DFT results

1. Au1 Cu1 Pd5 Ru1 Sc8 in P4/nmm: r2SCAN formation enthalpy -0.79 eV per atom
2. TaTe2 (tantalum ditelluride) in I4/mmm: r2SCAN formation enthalpy -0.15 eV per atom
3. Mn3 Ni11 O16 in C2/m: r2SCAN+U formation enthalpy -1.42 eV per atom
4. Tm2ZrNi2 in Pnnm: r2SCAN formation enthalpy -0.35 eV per atom
5. S3 Sn1 Zr1 in R-3: r2SCAN+rVV10 formation enthalpy -1.22 eV per atom
6. WCS in P63mc: HSE06 formation enthalpy 0.11 eV per atom
7. Ni2 Sn5 in I4/mmm: LDA formation enthalpy -0.18 eV per atom
8. SnGeO4 in I41md: r2SCAN formation enthalpy -1.79 eV per atom
9. Sr3U2N6 in C2/m: r2SCAN formation enthalpy -1.24 eV per atom
10. MnSi2(P2O7)3 in P21/c: r2SCAN+U formation enthalpy -2.48 eV per atom
11. Ta (tantalum) in I-43m: r2SCAN formation enthalpy 0.09 eV per atom
12. Ir1 Mg1 Ta1 Zn1 in F-43m: r2SCAN formation enthalpy -0.34 eV per atom
13. KY2AgO5 in P4/mbm: r2SCAN formation enthalpy -2.44 eV per atom
14. Hg1 Mn1 Te2 in P-4m2: r2SCAN+rVV10 formation enthalpy -0.35 eV per atom
15. Mg12 Mo1 Te16 Zn3 in I-42m: r2SCAN+rVV10 formation enthalpy -0.79 eV per atom
16. NaCuTa2N4 in P-3m1: r2SCANh formation enthalpy -0.92 eV per atom
17. Cl5 F1 N3 Nb4 Ti2 in P-1: r2SCAN+D4 formation enthalpy -1.70 eV per atom
18. Au1 Bi3 Mn1 in P21/m: r2SCAN formation enthalpy 0.09 eV per atom
19. Cl1 F1 N2 Th2 in R-3m: r2SCAN+rVV10 formation enthalpy -2.76 eV per atom
20. Al3 Fe5 in Cmmm: r2SCAN formation enthalpy -0.18 eV per atom
21. Ti2GaGe2Sb in Cmcm: r2SCAN formation enthalpy -0.43 eV per atom
22. Gd2Si2O7 in P21/c: r2SCAN formation enthalpy -3.43 eV per atom
23. Al5 Cu12 In6 S24 Tl1 in P1: r2SCANh formation enthalpy -0.77 eV per atom
24. Al1 Ba1 La1 O5 Sr1 in P4/nmm: HSE06 formation enthalpy -3.07 eV per atom